Simulation summary

- KInSnS4 (P2_1/m, monoclinic): PBE V/N 28 Å^3/atom
- Rb3TaS4 (I-43m, cubic): DD-r2SCANH with spin-orbit coupling theoretical bandgap energy 4.8 eV